compound	space group	system	functional	median free path (heat carriers) [nm]	median speed (heat carriers) [km/s]	median lifetime (heat carriers) [ps]
Mg2Mn3O8	C2/m	at 600 K	r²SCAN+U	20	4.7	3.9
Ba₂AuP	Fm3̄m	absolute temperature 300 K	r²SCAN+rVV10	5.3	1.4	4.3